{"compound": "zinc-blende GaP", "space_group": "F-43m", "system": "vacancy of Ga next to interstitial H, charge -1, spin 1/2, about Cs symmetry, nucleus: P with 4 Ga at 2.36 to 2.38 Å, 3.8 Å from the atom with the most spin", "method": "HSE06 hybrid DFT", "remark": "the isotropic part lacks core polarization", "isotropic ³¹P hyperfine coupling a [MHz]": 34.3, "axial ³¹P hyperfine coupling b (A∥ = a + 2b) [MHz]": 16.0}
{"compound": "self-trapped holes (a peroxide at charge +2) in amorphous InGaZnO4 (cooled at 270 K/ps)", "system": "within a few angstroms of a valence-band-edge oxygen atom, originally with zinc neighbors at 1.94, 1.99 and 2.00 Å and one indium at 2.22 Å", "method": "DD-PBE0", "remark": "a learned potential made the glass; not checked against measurements, and a related check on crystals missed; a single hole may be bound too weakly; one site in one model; includes a lasting rearrangement of the glass", "transition level below conduction band (+2/+1) [eV]": 1.41, "transition level below conduction band (+1/0) [eV]": 1.97, "transition level above valence band (+2/+1) [eV]": 2.18, "transition level above valence band (+1/0) [eV]": 1.61}